DFT results

Q: What does LDA give for ZnNbF6 [P312, no. 149]?
A: The minimum optical phonon frequency ω_min at the Γ point (imaginary modes negative) is 103.8 1/cm.

Task: estimate the r2SCAN result for Pd2Cu2Zn [I4/mmm, no. 139].
Answer: minimum optical phonon frequency ω_min at the Γ point (imaginary modes negative) 108.1 1/cm

Q: What does BEEF-vdW give for Al4PAs3 [P3m1, no. 156]?
A: The minimum optical phonon frequency ω_min at the Γ point (imaginary modes negative) is 61.26 1/cm.

Q: What does LDA give for 2H-NbS2 (uniaxially strained by +3% along [11-20])?
A: The minimum optical phonon frequency ω_min at the Γ point (imaginary modes negative) is 42.29 1/cm.

Q: What does SevenNet-0 (machine-learned potential) give for Zr2W3Al [R-3m]?
A: The minimum optical phonon frequency ω_min at the Γ point (imaginary modes negative) is 69.68 1/cm.

Q: What does PBEsol give for ScGa3Al2N6 [P-4m2, no. 115]?
A: The minimum optical phonon frequency ω_min at the Γ point (imaginary modes negative) is 93.20 1/cm, the average ε_∞ is 5.717, the mean κ_lat (T = 300 K) is 59.95 W/m·K, the in-plane (⊥ c) lattice thermal conductivity at 300 K is 76.72 W/m·K, the c-axis component of the lattice thermal conductivity tensor at 300 K is 26.42 W/m·K and the mean κ_lat of the monoisotopic crystal at T = 300 K is 63.07 W/m·K.

Task: estimate the PBEsol result for Cu3Au-type VIr3.
Answer: minimum optical phonon frequency ω_min at the Γ point (imaginary modes negative) 123.5 1/cm

Task: estimate the PBEsol result for InGeTe2 [R-3m] (+1.5% biaxial strain in the (0001) plane).
Answer: minimum optical phonon frequency ω_min at the Γ point (imaginary modes negative) 59.94 1/cm, ab-plane electron-phonon resistivity at 300 K 42.70 uOhm cm, 300 K lattice-scattering resistivity along c 35.90 uOhm cm, electron-phonon coupling strength λ 0.910 and mean free path of electrons at 300 K 3.963 nm

Q: What does PET-MAD-S 1.6 (machine-learned potential) give for HfTa4NbC6 [P3m1, no. 156]?
A: The minimum optical phonon frequency ω_min at the Γ point (imaginary modes negative) is 70.25 1/cm.

Task: estimate the PBEsol result for Co2HfGa [P4/mmm, no. 123].
Answer: minimum optical phonon frequency ω_min at the Γ point (imaginary modes negative) 114.0 1/cm

Task: estimate the PET-OMAD-S (machine-learned potential) result for TiMoSi2C4 [P3m1, no. 156] (at 4 GPa).
Answer: minimum optical phonon frequency ω_min at the Γ point (imaginary modes negative) 89.37 1/cm

Task: estimate the PBEsol result for NaGaTe2 [P-4m2].
Answer: minimum optical phonon frequency ω_min at the Γ point (imaginary modes negative) 34.11 1/cm